the gas-phase ligand-exchange reaction RuHCl3 + AlH3 → RuH2Cl2 + AlH2Cl was studied in ωB97X-D3(BJ) (remark: a ground state's spin is unsure), where its Ru–Cl bond distance (reacting bond, first reactant) equals 2.16 angstrom, its Mayer bond order of the reacting Ru-Cl bond in the first reactant equals 1.07 and its q(Ru) (Hirshfeld, reactant 1) equals 0.44 e.

the product complex for the gas-phase ligand-exchange reaction RuCl2(CO)3 + Zn(C2H5)2 → Ru(C2H5)Cl(CO)3 + Zn(C2H5)Cl (singlet) was studied in ωB97X-D3(BJ), where its ruthenium–chlorine distance for the bond that the reaction cleaves equals 2.46 angstrom, its MBO(Ru–Cl) for the bond broken during the reaction equals 0.55, its zinc–carbon distance for the bond that the reaction cleaves equals 2.85 angstrom, its MBO(Zn–C) for the bond broken during the reaction equals 0.06, its Ru–C separation for the bond created by the reaction equals 2.14 angstrom and its Mayer bond order of the Ru–C bond formed in the reaction equals 0.86.